Calculated properties

amorphous In-Zn oxide (In:Zn = 1:1), Zn atom (neighbours O at 1.84, 1.87 and 1.91 Å; nearest metal Zn at 3.02 Å; 3.52 Å from the defect) at interstitial H (charge +1; as a hydroxyl; nearest metals Zn at 2.3 Å, Zn at 2.5 Å, In at 2.6 Å, Zn at 2.9 Å and In at 2.9 Å); r²SCAN ΔSCF (remark: not checked against measurements; a learned potential made the glass; without the cell's charged background, about 0.2 eV higher per unit of positive charge); EB(Zn 2p) − ⟨EB(Zn 2p, defect-free film)⟩ 0.56 eV
the reaction Ru(CH3C(CH)CHC(CH2)CH3)(dmpd)* → Ru(dmpd)* + CH3C(CH)CHC(CH2)CH3* on Ru(10-15), dmpd: 2,4-dimethylpentadienyl; RPBE//rev-vdW-DF2 (remark: the barrier may be far too high, as the path may not begin at the reactant's lowest pose); Ea from the adsorbed reactant 0.80 eV
Ti2AlC (titanium aluminum carbide) in P63/mmc, cobalt-on-carbon substitution; r²SCAN; QTAIM atomic charge q(Co) -1.66 e; magnetic moment on the Co atom 0.39 μ_B; Ω_rel 12.2 Å³; shortest Co-Ti interatomic distance 2.24 angstrom
the reaction Al(CH3)* + H* → Al* + CH4* on Al/Co-terminated CoAl(110); RPBE//rev-vdW-DF2 (remark: a lower path, on which other bonds change too, may exist); activation energy relative to the separately adsorbed reactants 2.12 eV
the reaction OH* → H* + O* on Al-terminated RuAl(100) precovered with 20.5 O per nm², 1.07 nm² cell; optB88-vdW//rev-vdW-DF2 (remark: the same calculation in rev-vdW-DF2 missed its lab check on clean surfaces' barriers; the surface itself rearranges; an adsorbed state may be short-lived; the layer has a lower arrangement that the search missed; the barrier may be too high, as the path starts above the reactants' lowest state; the saddle has no imaginary mode on a rigid slab; may include a further rebuilding of the surface); reverse activation energy relative to the separately adsorbed products 2.23 eV
OH/H2O-terminated GaN(0001) (3:1 ratio, all surface Ga atoms capped), band of the O-H stretch of hydrogen-bonded OH2 bonded to Ga (the 5th highest in wavenumber of 5 such; one mode per cell), 1.0 nm² cell; PBEsol (remark: the slab has an unscreened polarization field); harmonic frequency 2475 cm⁻¹
low-density amorphous InGaZnO4 (5.24 g/cm³), Ga atom (with a share of the trapped electrons; neighbours O at 1.86, 1.87 and 1.92 Å; nearest metal Ga at 2.44 Å; 1.45 Å from the defect) at an O vacancy (charge 0; the missing O was bonded to 2 Ga and 1 Zn; nearest metals Ga at 1.5 Å, Ga at 1.6 Å, Zn at 1.9 Å, Zn at 3.1 Å and Ga at 3.7 Å); r²SCAN (remark: not checked against measurements; a learned potential made the glass; with the core hole its sign may differ); Ga 1s binding energy shift without final-state effects, relative to the Ga average in the defect-free film 0.29 eV; initial-state Ga 1s core-level binding energy shift relative to the same atom in the defect-free structure 0.40 eV
amorphous phase of In-Ga-Zn-O with 4:2:3 cation stoichiometry, Ga atom (bonded to 4 O; 3.12 Å from the defect) at an O vacancy (charge 0; the missing O was bonded to 1 In, 1 Ga and 1 Zn; nearest metals In at 1.4 Å, Zn at 1.9 Å, Zn at 2.7 Å, Ga at 3.1 Å and In at 3.4 Å); r²SCAN (remark: such values missed their lab check; a learned potential made the glass; the sign means little, as η is near 1); gallium-71 quadrupolar coupling C_Q -19.0 MHz; electric-field-gradient (EFG) asymmetry η 0.97
C at the asymmetric 35.4° grain boundary (1 -4 1)/(-11 -4 5) (Σ27) in bcc Mo, lowest arrangement found, 3.17 solute atoms per nm²; RPBE (remark: not checked against measurements; the solute changed the boundary's structure); mean E_seg per solute from the lowest-energy site in bulk Mo, negative if bound -2.21 eV
NiAl (110) surface, bare before adsorption, with 1.1 × 10¹⁴ O atoms/cm² adsorbed, 0.92 nm² cell; r²SCAN+rVV10 (remark: from a provisional projection); initial-state average ICOHP of the back bonds to Al left unbroken, for surface Ni that gains 1 added O neighbors -1.56 eV; ICOHP_avg,after of retained Ni–Al back bonds for surface Ni coordinated by 1 added O -1.31 eV
aqueous acid–base equilibrium C6H6NO2⁺ ⇌ H⁺ + C6H5NO2, ligand, in any protonation state: picolinate; ωB97M-V/SMD//B3LYP-D4 with no outer waters and a literature proton hydration energy (remark: this method missed its lab check; the method's mean absolute error on like measurements is 3.0 log units); pKa value at 25 °C -1.9; ΔrG° at 25 °C -10.8 kJ/mol
TiSi in Pnma, (110) surface, outer planes as cut: Ti/Si/Si/Ti at depths of 0.0/0.4/0.7/1.1 Å, axes: 6.5 × 3.6 × 5.0 Å; r²SCAN+rVV10//rev-vdW-DF2 (remark: not checked against measurements); surface energy σ 2.14 J/m^2
amorphous InGaO_x (In/Ga = 1/1), O atom (bonded to 1 In and 2 Ga; to 2 In and 2 Ga without the defect; 3.41 Å from the defect) at interstitial H (charge -1; as a hydroxyl; nearest metals In at 2.6 Å, In at 2.7 Å, Ga at 2.8 Å, In at 2.8 Å and In at 3.0 Å); r²SCAN (remark: such values missed their lab check; a learned potential made the glass; the structure isn't a minimum in HSE06; metals trap two of the electrons, and in HSE06 such forms are almost never as stable as charge +1; includes a lasting rearrangement of the glass); ¹⁷O C_Q 3.82 MHz; electric-field-gradient (EFG) asymmetry η 0.85
anatase TiO2 supercell of 16 formula units with 2 Ti replaced by Sc and 1 O vacancy, lowest arrangement found, stress-free, space group Pm, the ideal anatase cell's axes a ≤ b; PBEsol on r²SCAN+rVV10 geometries (remark: not checked against measurements); mean Born dynamical charge of scandium in the a direction 4.63 e; mean scandium dynamical effective charge along the b axis 3.90 e; average Born effective charge of Sc along the c axis 4.35 e; mean Born dynamical charge of titanium in the a direction 6.34 e; mean titanium dynamical effective charge along the b axis 5.99 e; average Born effective charge of Ti along the c axis 5.46 e
lone Zr atom on a substrate-free pristine GaS single layer; RPBE on r²SCAN+rVV10 geometries (remark: not checked against measurements; the atom pulls one of the sheet's from its place; a trap on the path costs more to leave; assumes that the spin changes freely); barrier to cross the sheet from its landing position 1.15 eV
amorphous InZnO_x (In/Zn = 1/5), Zn atom (bonded to 4 O; to 5 O without the defect; 2.39 Å from the defect) at an O vacancy (charge 0; the missing O was bonded to 4 Zn; nearest metals Zn at 1.5 Å, Zn at 1.8 Å, Zn at 2.0 Å, Zn at 2.4 Å and Zn at 3.2 Å); r²SCAN (remark: such values missed their lab check; a learned potential made the glass); ⁶⁷Zn NMR quadrupolar coupling parameter C_Q -18.6 MHz; electric-field-gradient (EFG) asymmetry η 0.31
reaction Ti(CH3CH(CH3)O)(NH)* → Ti(CH3CH(CH3)O)* + NH* on N/Ti-terminated TiN(100); harmonic transition-state theory on r²SCAN+rVV10//rev-vdW-DF2 (remark: the same calculation in rev-vdW-DF2 missed its lab check on barriers); log10 of the forward rate coefficient in s⁻¹ at 200 °C -16.6; log10 of the forward rate coefficient in s⁻¹ at 300 °C -11.3; log10 of the forward rate coefficient in s⁻¹ at 400 °C -7.6; log10 of the reverse rate constant in s⁻¹ at 300 °C, per site at unit coverages 9.1
amorphous phase of In-Ga-Zn-O with 3:1:2 cation stoichiometry, O atom (neighbours Ga at 1.84 Å (which has 4 O), Zn at 1.95 Å (4 O), Ga at 1.96 Å (5 O); 2.96 Å from the defect) at an O vacancy (charge 0; the missing O was bonded to 1 In, 1 Ga and 2 Zn; nearest metals In at 1.4 Å, Zn at 1.8 Å, Zn at 2.6 Å, Ga at 3.0 Å and Ga at 3.6 Å); HSE06 on r²SCAN geometries (remark: such values missed their lab check; a learned potential made the glass); ¹⁷O C_Q 6.25 MHz; electric-field-gradient (EFG) asymmetry η 0.53
HfO2 (hafnium oxide) in P21/c, baddeleyite structure, axes a < b < c, β = 100°, in shear on (011) along [-100], other stresses relaxed; RPBE (remark: the same calculation in r2SCAN missed its lab check; the functionals may not fail in the same way; the crystal gives way abruptly); theoretical shear strength at the first true-stress peak 8.35 GPa
amorphous SiO2 with 4.1 OH per nm², band of the Si-O stretch of OH bonded to Hf and Si (mixed with the motion of the slab's own bonds; one mode per cell) at the reacting site before the step O-H* + (O)2HfCl2* → (O)3HfCl* + HCl (earlier: HfCl4 binds at O-H and loses Cl as HCl, then the grafted group loses Cl as HCl to another O-H), 1.5 nm² cell; PBEsol (remark: one small patch, and a learned potential made the glass); mean bond distance of the stretching bonds 1.689 angstrom
Cu(111) with adsorbed CH3CH2CH3; detailed balance with unit sticking on rev-vdW-DF2 (remark: this method missed its lab check on binding energies); log10(kd/s⁻¹) for desorption at 200 °C 12.1; log10(kd/s⁻¹) for desorption at 300 °C 12.5; log10(kd/s⁻¹) for desorption at 400 °C 12.7
two-dimensional SnSe monolayer with the SnS-type lattice, at +4% strain along the zigzag axis with the other axis held, relaxed from a polar start; r²SCAN (remark: not checked against measurements); VBM relative to the vacuum level above -4.977 eV; conduction-band minimum (CBM) measured from the upper-surface vacuum level -3.341 eV
an N dangling bond (backed by two Ga and one Al) near the interface of Si3N4 on the polar faces of Al0.25Ga0.75N, 1.0 Å into the Al0.25Ga0.75N from interface 2, the N face, (000-1), of Al0.25Ga0.75N against Si3N4, total charge +1, reaction: N-H + H on an anion → bare N + H2; HISS (remark: one path at one site in one model; the bonds that change differ from those named; the end was held apart, and is no minimum; the H2 is bound to the site; a lower spin state wasn't relaxed; not checked against measurements); final-state energy relative to the isolated neutral dangling bond, gas-phase H2 and a hole at the Al0.25Ga0.75N VBM -0.92 eV
HfN (hafnium nitride) in Fm-3m, randomly placed C atoms on N sites, 12.0 per 100 lattice sites, or 24% of the N sites; LDA on PBEsol geometries; N(EF) 0.27 states/(eV atom)
the gas-phase dissociative electron attachment e⁻ + GeMe(OMe)3 → GeMe(OMe)2⁻ + OCH3; ωB97M-V//ωB97X-D3(BJ) (remark: not checked against measurements); reaction threshold energy from thermochemistry at 0 K 1.87 eV
polar o-HfO2 with 9.38% of the cations replaced by Si, stress-free, one quasi-random Hf29Si3O64 cell; r²SCAN+rVV10 (remark: the polar phase is strongly distorted; the cell is held, and may deform if free); mean static dielectric constant at fixed strain 29.1; static dielectric tensor component ε11 at fixed strain, with 1 along the long axis a 18.3; ε22(0), electronic plus ionic, at fixed strain 29.5; polar-axis (c) static dielectric constant, strain-clamped 39.3
gas-phase abstraction Rh(C2H4)2(acac) + CH3 → Rh(CH3C(O)CHC(CH2)O)(C2H4)2 + CH4, acac: acetylacetonate; PBE0-D3(BJ)//ωB97X-D3(BJ) (remark: the same calculation in ωB97M-V missed its lab check on activation energies); activation enthalpy at 298 K relative to the separated reactants on the doublet surface 23.5 kJ/mol
the gas-phase reaction TeH(SiH3) → TeH + SiH3; a collision-limit estimate on ωB97M-V//PBE0-D3(BJ) (remark: not checked against measurements; spin-orbit coupling is treated only roughly); log10 of the upper-bound first-order rate constant (s⁻¹) in the high-pressure limit at 200 °C -11.7; log10 of the upper-bound first-order rate constant (s⁻¹) in the high-pressure limit at 300 °C -6.8; log10 of the upper-bound first-order rate constant (s⁻¹) in the high-pressure limit at 400 °C -3.3
amorphous GaZnO_x (Ga/Zn = 5/1), Ga atom (neighbours O at 1.90, 1.90, 1.97 and 2.09 Å; H at 1.56 Å; nearest metal Ga at 2.92 Å; 1.56 Å from the defect) at interstitial H (charge -1; as H on metal; nearest metals Ga at 1.6 Å, Ga at 2.5 Å, Ga at 2.8 Å, Ga at 3.0 Å and Ga at 3.3 Å); r²SCAN (remark: such values missed their lab check; a learned potential made the glass; usually not the lowest form at this charge); gallium-71 quadrupolar coupling C_Q -27.3 MHz; electric-field-gradient (EFG) asymmetry η 0.66
gas-phase reaction SEt2 → SHEt + C2H4; transition-state theory on ωB97M(2)//PBE0-D3(BJ) (remark: not checked against measurements); log10 of the high-pressure-limit unimolecular rate constant k∞ in s⁻¹ at 200 °C -18.0; log10 of the high-pressure-limit unimolecular rate constant k∞ in s⁻¹ at 300 °C -12.4; log10 of the high-pressure-limit unimolecular rate constant k∞ in s⁻¹ at 400 °C -8.4
polar o-ZrO2 with 6.25% of the cations replaced by Si, (001) film at -3% biaxial strain, one quasi-random Zr30Si2O64 cell, single domain, axis 1 the long one and 3 along the polarization as counted from fluorite; PBEsol (remark: not checked against measurements; functionals disagree widely); effective piezoelectric coefficient d33,f of a clamped film along the film normal 0.25 pm/V
reactant-side complex on the gas-phase pathway from HF + cyclo[NHSiH2NHSiH2] to NH2SiH2NHSiH2F, singlet; second reactant: a molecular model of a silazane ring of two Si; surface modeled: silicon nitride; PBE0-D3(BJ)//ωB97X-D3(BJ) (remark: not checked against measurements; a structure keeps a stray imaginary mode); H_rel (298 K, separated reactants as zero) -36.0 kJ/mol